DFT results

DFT (r2SCAN) predicts that CuOsO₄ (space group P2/c, No. 13) has a highest magnetic moment on any atom of 0.55 Bohr magnetons, a magnetization of 0.18 T and an absolute DOS spin polarization at E_F of 70 %.